{"formula": "Au₂Cu₂SnSb", "sg": "R3m", "xc": "HSE", "density of electronic states g(E) within roughly 0.2 eV on either side of the Fermi level [states/eV per atom]": 0.301}
{"formula": "Si4GeSn3", "sg": "R3m", "case": "-1% biaxial strain in the (0001) plane", "xc": "TM", "density of electronic states g(E) within roughly 0.2 eV on either side of the Fermi level [states/eV per atom]": 0.197}
{"formula": "WRh2Al", "sg": "P4/mmm", "xc": "GGA-PBEsol", "density of electronic states g(E) within roughly 0.2 eV on either side of the Fermi level [states/eV per atom]": 0.306, "average vF [10⁵ m/s]": 6.065, "Hill-averaged shear modulus GH [GPa]": 148.9, "VRH Young's modulus [GPa]": 375.8, "elastic tensor component C11 [GPa]": 509.2, "elastic tensor component C12 [GPa]": 109.0}
{"formula": "FeCuN", "sg": "P4/nmm", "xc": "HSE", "density of electronic states g(E) within roughly 0.2 eV on either side of the Fermi level [states/eV per atom]": 0.286, "spin polarisation in the vicinity of the Fermi level [%]": -28.48, "highest spin magnetic moment among all atomic sites [μB]": 3.739}
{"formula": "CaMg₃Au₄", "sg": "P4/mmm", "xc": "HISS+SOC", "density of electronic states g(E) within roughly 0.2 eV on either side of the Fermi level [states/eV per atom]": 0.247}
{"formula": "Ru₄Zn₂SnGe", "sg": "P4/mmm", "case": "at the lattice parameters of Ru₄Zn₂GaGe", "xc": "GGA-PBEsol", "density of electronic states g(E) within roughly 0.2 eV on either side of the Fermi level [states/eV per atom]": 0.941}
{"formula": "Ba2ZrTaO6", "sg": "Fm-3m", "case": "on the lattice of Ba2TiTaO6", "xc": "HSE", "density of electronic states g(E) within roughly 0.2 eV on either side of the Fermi level [states/eV per atom]": 0.158}
{"formula": "Cu₂SnS₃", "sg": "Imm2", "xc": "r²SCAN", "density of electronic states g(E) within roughly 0.2 eV on either side of the Fermi level [states/eV per atom]": 0.042}
{"formula": "ZrAuZn₂", "sg": "Fm3̄m", "case": "at the lattice parameters of TiAuZn₂", "xc": "rSCAN", "density of electronic states g(E) within roughly 0.2 eV on either side of the Fermi level [states/eV per atom]": 0.439, "average vF [10⁵ m/s]": 5.001}
{"formula": "alpha-WP₂", "case": "uniaxial [100] strain of +1.5%", "xc": "GGA-PBEsol", "density of electronic states g(E) within roughly 0.2 eV on either side of the Fermi level [states/eV per atom]": 0.289, "total energy per atom referenced to zero strain [meV per atom]": 4.022, "uniaxial tensile stress (negative in compression) [GPa]": 5.786}
{"formula": "Nb8Ag", "sg": "I4/mmm", "case": "+1% biaxial strain in the (001) plane, other dimensions held", "xc": "GGA-PBEsol", "density of electronic states g(E) within roughly 0.2 eV on either side of the Fermi level [states/eV per atom]": 0.978, "total energy per atom referenced to zero strain [meV per atom]": 4.301, "⟨σ∥⟩ (tension positive) [GPa]": 3.754}
{"formula": "Au₂PdSn", "sg": "R3m", "case": "at the lattice parameters of Au₂CuSn", "xc": "HSE", "density of electronic states g(E) within roughly 0.2 eV on either side of the Fermi level [states/eV per atom]": 0.312, "average vF [10⁵ m/s]": 10.30}
{"formula": "CaAg3Ga2", "sg": "Cmmm", "case": "+2% biaxial strain in the (001) plane", "xc": "r²SCAN", "density of electronic states g(E) within roughly 0.2 eV on either side of the Fermi level [states/eV per atom]": 0.341, "⟨σ∥⟩ (tension positive) [GPa]": 2.385}
{"formula": "V3S5Se", "sg": "Cm", "xc": "optB88-vdW", "density of electronic states g(E) within roughly 0.2 eV on either side of the Fermi level [states/eV per atom]": 0.553}
{"formula": "Pt₂Ni₂CuRu₃", "sg": "Fmmm", "case": "(001) in-plane biaxial strain of +2%, no out-of-plane cell relaxation", "xc": "MS-B86bl", "density of electronic states g(E) within roughly 0.2 eV on either side of the Fermi level [states/eV per atom]": 1.550}
{"formula": "W₃Rh₅", "sg": "Amm2", "case": "at 6 gigapascals", "xc": "GGA-PBEsol", "density of electronic states g(E) within roughly 0.2 eV on either side of the Fermi level [states/eV per atom]": 0.768}